First-principles data

With rev-vdW-DF2, we obtain for the band of the wag of NH2 bonded to Mo (mixed with the torsion of NH2 bonded to Mo; one mode per cell) at the reacting site after the step N-MoF5* + NH3 → N-MoF4(NH2)* + HF (earlier: MoF6 binds at N-H and loses F as HF; one surface proton had also moved) on NH2/NH-terminated β-Si3N4(0001) (6.0 NH2 nm⁻², 6.0 NH nm⁻²) (1.5 nm² cell) (remark: such values missed their lab check in r2SCAN+rVV10; the product may have lower forms) a harmonic vibrational frequency of 620 cm^-1.

Calculations on the dissociation of adsorbed IrO(CH2CHCHCH2) into adsorbed Ir(CH2CHCHCH2) and O on Ir(100) with optB88-vdW//rev-vdW-DF2 (remark: the same calculation in rev-vdW-DF2 missed its lab check) yield an intrinsic activation energy of the surface step, from the adsorbed reactant of 0.64 eV.

With r2SCAN meta-GGA, we obtain for a Ga atom (bonded to 4 O at 1.82 to 1.91 Å) in amorphous 1:3:2 indium-gallium-zinc oxide (defect-free, quenched sample 6) (remark: such values missed their lab check; a learned potential made the glass) a ⁷¹Ga quadrupolar coupling constant C_Q of 17.2 MHz and a quadrupole asymmetry parameter η of 0.32.

Calculations on the reaction O-H* + Ti(C5Me5)(OMe)3 → O-Ti(C5Me5)(OMe)2* + MeOH (first ligand exchange) on α-cristobalite SiO2(101) surface with 4.9 single silanol groups/nm² (1.63 nm² cell) with r2SCAN+rVV10 yield a ZPE correction to the activation energy relative to the adsorbed state of -0.10 eV, a ΔZPE‡ relative to the separated reactants of -0.07 eV, a ZPE correction to E_ads (before reaction) of 0.03 eV and a ZPE correction to the reaction energy from separated reactants to separated products of -0.02 eV.